Simulation summary

## NpOSe in P4/nmm, no. 129, +1.6% uniaxial strain along [100]
HSE06 results
remark: doubtful: the cells may be in different spin or electronic states, so their differences needn't come from the stated change
net moment: 1.00 μB/atom

## MnGaAl3 in Imma, spins ferromagnetic
LDA results
net moment: 0.05 μB/atom

## LuVO3 in Pnma, at 15 GPa
r2SCAN results
net moment: 0.40 μB/atom

## Ag6Ti2HfMg3 in Cmmm, no. 65, -1% uniaxial strain along [100]
r2SCAN results
net moment: 0.27 μB/atom

## NiAgCuCa2O2S2 in I-4m2, no. 119
OFR2 results
net moment: 0.04 μB/atom

## Ni5Gd in P6/mmm, no. 191
PBEsol results
net moment: 1.37 μB/atom
expt.: saturation moment per atom 1.02 μB (CaCu5 type, 1.4 K)

## VGeO4 in Cmmm
r2SCAN results
net moment: 0.17 μB/atom

## FeW3S4 in P-1, no. 2
PBEsol results
net moment: 0.42 μB/atom

## VCo4Ga3 in I4/mmm
WC results
net moment: 0.28 μB/atom

## ZrCuF6 in P2_1/c, no. 14
HSE06 results
net moment: 0.12 μB/atom

## MnB4 in Immm, +2.4% biaxial strain in the (100) plane, other dimensions held
v2-sregTM results
net moment: 0.12 μB/atom

## Ru2CuAg3 in Amm2, no. 38, -1.5% biaxial strain in the (001) plane
LDA results
net moment: 0.00 μB/atom

## Cu3AgCo3 in Imm2, no. 44
PBEsol results
net moment: 0.66 μB/atom

## CoIrV6 in I4/mmm, no. 139
LDA results
net moment: 0.00 μB/atom

## Cu3SrGe4O12 in Im-3, no. 204, on the lattice of SrCu3Sn4O12
r2SCAN results
net moment: 0.15 μB/atom

## Mn6BGe2 in P-62m, +1% uniaxial strain along [11-20]
r2SCAN results
net moment: 2.09 μB/atom